r2SCAN meta-GGA run on ScMn₆Sn₇ (Cm) finished: largest atomic moment = 3.76 μB, magnetisation = 0.00 T, size of the spin polarisation at Fermi level = 0.00 %, lead of parallel spins over the best other order = -52.4 meV per magnetic atom
r2SCAN+U+rVV10 run on Ni₅Mo₇O₂₆ (P2) finished: largest atomic moment = 1.68 μB, magnetisation = 0.00 T, lead of parallel spins over the best other order = -8.6 meV per magnetic atom
r2SCAN meta-GGA run on Ni₂Pd₁₃ (P1̄) finished: largest atomic moment = 1.26 μB, magnetisation = 0.36 T, size of the spin polarisation at Fermi level = 72 %, lead of parallel spins over the best other order = 68 meV per magnetic atom
r2SCAN meta-GGA run on Mn3Si (I-4) finished: largest atomic moment = 3.55 μB, magnetisation = 0.00 T, size of the spin polarisation at Fermi level = 0.00 %, lead of parallel spins over the best other order = -61.2 meV per magnetic atom; vs observed: Mn3Si (DO3, Fm-3m): ordered moment 1.7 μB (for Mn, B site, neutron diffraction)
r2SCAN meta-GGA run on Ni₃Te₄ (P3̄m1) (remark: the magnetic order is undecided) finished: largest atomic moment = 0.23 μB, magnetisation = 0.00 T, size of the spin polarisation at Fermi level = 0.00 %, lead of parallel spins over the best other order = -2 meV per magnetic atom
r2SCAN meta-GGA run on Co₂Ru (Cmcm) finished: largest atomic moment = 1.73 μB, magnetisation = 0.00 T, size of the spin polarisation at Fermi level = 0.00 %, lead of parallel spins over the best other order = -25.1 meV per magnetic atom
r2SCAN meta-GGA run on Ba6Mg2MnHfMo2O18 (Immm) finished: largest atomic moment = 2.50 μB, magnetisation = 0.00 T, lead of parallel spins over the best other order = -3 meV per magnetic atom
r2SCAN meta-GGA run on Mn₄SiP₃ (Pm) (remark: the magnetic order is undecided) finished: largest atomic moment = 2.45 μB, magnetisation = 0.00 T, size of the spin polarisation at Fermi level = 0.00 %, lead of parallel spins over the best other order = -15 meV per magnetic atom
r2SCAN meta-GGA run on Hf2Co3Al (R-3m) (remark: the magnetic order is undecided) finished: largest atomic moment = 1.13 μB, magnetisation = 0.00 T, size of the spin polarisation at Fermi level = 0.00 %, lead of parallel spins over the best other order = 0.0 meV per magnetic atom
r2SCAN+rVV10 run on Ca₃LaGdTh₃Br₂₄ (Pm) (remark: the magnetic order is undecided) finished: largest atomic moment = 6.98 μB, magnetisation = 0.09 T, lead of parallel spins over the best other order = -1 meV per magnetic atom
r2SCAN+U run on YCu₃₁O₄₈ (R3) finished: largest atomic moment = 0.90 μB, magnetisation = 0.03 T
r2SCAN+rVV10 run on CsV₇Cr₂Sn₇Sb₄ (Cmmm) (remark: the magnetic order is undecided) finished: largest atomic moment = 2.60 μB, magnetisation = 0.06 T, size of the spin polarisation at Fermi level = 14 %
HSE06 hybrid DFT run on CoReO₄ (C2/m) finished: largest atomic moment = 2.59 μB, magnetisation = 0.00 T, lead of parallel spins over the best other order = -22 meV per magnetic atom
r2SCAN meta-GGA run on B35 CoSn finished: largest atomic moment = 1.13 μB, magnetisation = 0.00 T, size of the spin polarisation at Fermi level = 0.00 %, lead of parallel spins over the best other order = -32 meV per magnetic atom
r2SCAN+U run on Tl4Ca8FeTiNb10O39 (P1) (remark: the magnetic order is undecided) finished: largest atomic moment = 3.16 μB, magnetisation = 0.05 T, lead of parallel spins over the best other order = 0.0 meV per magnetic atom
r2SCAN+U run on gamma-lithium iron dioxide finished: largest atomic moment = 3.96 μB, magnetisation = 0.00 T, lead of parallel spins over the best other order = -176 meV per magnetic atom; vs observed: ordered moment 4.5 μB (tetragonal, for Fe, 77 K)